Calculated properties

Task: estimate the r²SCAN+D3(BJ) result for Li<sub>i</sub>[0] in LiNa<sub>2</sub>O<sub>6</sub>Rh<sub>3</sub> in C2/m (36-atom cell, from the pure elements) (remark: doubtful: it includes the strain energy of another functional's geometry).
Answer: E<sub>form</sub> 0.85 eV